First-principles data

According to r2SCAN+rVV10, an Al atom (bonded to 3 Cl, and to F of the surface) of intact adsorbed AlCl3 on α-cristobalite SiO2(101) with 4.9 F per nm² (coverage 0.61 per nm²) has a shortest bond length Al-Cl of 2.08 Å, a longest bond length Al-Cl of 2.10 Å, a bond length Al-F (to the surface) of 1.98 Å and a height above the adsorbate-free surface's top heavy atom of 1.4 Å. At the r2SCAN+rVV10 level, an Al atom (bonded to 3 Cl, and to N of the surface) of intact adsorbed AlCl3 on clean β-Si$_3$N$_4$(0001) slab (surface coverage 0.67 nm⁻²) (remark: the surface is metastable, as it has a lower form; at best metastable, as a reacted form is lower) shows a shortest bond length Al-Cl of 2.07 Å, a longest bond length Al-Cl of 2.36 Å, a bond length Al-N (to the surface) of 1.79 Å and a height above the adsorbate-free surface's top heavy atom of 1.4 Å. According to r2SCAN+rVV10, an Al atom (in AlCl2; bonded to 2 Cl, and to 3 Ir of the surface) of the adsorbed product of the step AlCl3 → AlCl2* + Cl* on bare (111)-oriented iridium surface (surface coverage 0.98 nm⁻²) (remark: the product may have lower forms) has a shortest bond length Al-Cl of 2.09 Å, a longest bond length Al-Cl of 2.24 Å, a shortest bond length Al-Ir (to the surface) of 2.47 Å, a longest bond length Al-Ir (to the surface) of 2.98 Å and a height above the adsorbate-free surface's top heavy atom of 2.1 Å.